First-principles data

ωB97M-V//ωB97X-D3(BJ) gives the gas-phase ligand exchange MoH2(EtCp)2 + Zn(C2H5)2 → MoH(C2H5)(EtCp)2 + ZnH(C2H5) (remark: not checked against measurements) a reaction enthalpy at 298 K of 44.9 kJ/mol, a Gibbs energy of reaction at 100 °C and 1 bar of 57.4 kJ/mol, a Gibbs energy of reaction at 200 °C and 1 bar of 60.0 kJ/mol, a Gibbs energy of reaction at 300 °C and 1 bar of 62.3 kJ/mol and a Gibbs energy of reaction at 400 °C and 1 bar of 64.6 kJ/mol.
r2SCAN-D4//ωB97X-D3(BJ) predicts that SiCl3F + HF → SiCl2F2 + HCl (gas-phase protonolysis) has a reaction enthalpy at 298 K of -57.0 kJ/mol.
r²SCAN predicts that an In atom (bonded to 5 O; to 6 O without the defect; 3.93 Å from the defect) at an O vacancy (charge +2; the missing O was bonded to 4 In and 1 Zn; nearest metals In at 2.3 Å, In at 2.3 Å, Zn at 2.4 Å, In at 2.4 Å and In at 2.5 Å) in indium zinc oxide (amorphous, 2 In per 1 Zn) (remark: not checked against measurements; a learned potential made the glass; without the cell's charged background, about 0.2 eV higher per unit of positive charge; with the core hole its sign may differ) has an initial-state In 1s binding-energy shift (relative to its element's mean in the defect-free film) of 0.44 eV and an initial-state In 1s binding-energy shift (relative to the same atom without the defect) of 0.53 eV.
r2SCAN+rVV10//rev-vdW-DF2 gives cyclo[C(CH2CH3)CH(O)CHCHCH]* → cyclo[C(CHCH3)CH(O)CHCHCH]* + H* on Rh(100) (remark: not checked against measurements) a reaction energy (each species adsorbed separately) of -0.18 eV.
optB88-vdW on rev-vdW-DF2 geometries predicts that an ordered monolayer of the phosphonic acid C11H25O4P (R-PO(OH)2 → RPO3H* + ½ H2, R = 11-hydroxyundecyl) on adsorbate-free Al(111) surface (coverage 4.84 molecules nm⁻², 1 per surface cell) (remark: not checked against measurements; a thicker slab binds a little more weakly) has a reaction energy per molecule (from the uncoated surface and the gas, negative if favourable) of -3.91 eV.
r²SCAN predicts that an O atom (bonded to 2 In and 2 Ga; 3.50 Å from the defect) at an O vacancy holding two H (charge 0; as two H on metals; the missing O was bonded to 2 In, 1 Ga and 1 Zn; nearest metals Zn at 2.1 Å, In at 2.2 Å, Ga at 2.3 Å, In at 2.4 Å and In at 3.3 Å) in amorphous InGaZnO_x (In/Ga/Zn molar ratio 1/2/1) (remark: such values missed their lab check; a learned potential made the glass) has a quadrupole coupling C_Q of ¹⁷O of 2.14 MHz and a field-gradient asymmetry η of 0.72.
HSE06 gives an adsorbed Cl atom on free-standing monolayer 2H-WSe2 under 2% biaxial compressive strain (remark: such sites, shapes and spins missed their lab check) a height of the Cl atom above the sheet's outer atomic plane (charge 0) of 2.52 Å, a Bader charge of the Cl atom (charge 0) of -0.38 e, a net spin moment (charge -1) of 0.0 μB, a distance from the Cl atom to its nearest neighbour, Se (charge -1) of 3.14 Å, a height of the Cl atom above the sheet's outer atomic plane (charge -1) of 2.54 Å and a Bader charge of the Cl atom (charge -1) of -0.76 e.
RPBE gives CoSi2(111) (Si-terminated)/β-Si3N4(0001) CSL interface with Mg in place of Co (interfacial solute density of one atom per 0.49 nm², 4:1 surface cells in coincidence at 0°, Si3N4 side strained by -1.2% and -1.2%) (remark: the same calculation in r2SCAN missed its lab check; an idealized interface, with no sites tried inside the Si3N4; depends on the coverage, as the cell is narrow; the fracture surfaces are metastable) a Rice-Wang change in the work of separation per solute atom (negative if embrittling) (solute on the CoSi2 fracture surface) of -0.55 eV.